DFT results

## titanium(III) nitride (TiN) (No. 225), ordered substitutional alloy with W occupying 1/8 of the Ti sites, neutral Ti7WN8 cell of symmetry Fm-3m, in tension along [100], other stresses relaxed
RPBE results
remark: not checked against measurements; earlier instabilities weren't tested; the pure host has one before its peak; too small to tell from the k-mesh's error
change in the ideal tensile strength from the pure host's: -0.9 %